Simulation summary

Within DFT-r2SCAN, rhombohedral Y(HCO2)3 (yttrium formate) in R3m is found to have an elastic stiffness C11 of 152 GPa, an elastic stiffness C12 of 80.2 GPa, an elastic stiffness C13 of 55.3 GPa, an elastic stiffness C33 of 140 GPa, an elastic stiffness C44 of 37.1 GPa and an elastic stiffness C14 of -8.1 GPa.